First-principles data

Task: estimate the ωB97M-V//PBE0-D3(BJ) result for gaseous WMe5.
Answer: ground-state spin multiplicity 2